a-HfO2 (F coverage: 6.7 nm⁻²), reaction [C6H6N]H* + Ru(EtCp)2 → [C6H6N]Ru(EtCp)* + EtCpH (Ru(EtCp)2 = bis(ethylcyclopentadienyl)ruthenium) at a full inhibitor layer of aniline (bound by aniline → aniline*; 3.3 per nm²), slab cell with a surface area of 1.19 nm²
functional: optB88-vdW//r2SCAN+rVV10
remark: not checked against measurements; a spectator ligand has slipped on or left its metal; one patch of a glass that a learned potential made; the slab has a lower form
reaction energy to the adsorbed products, relative to the separated reactants: 2.36 eV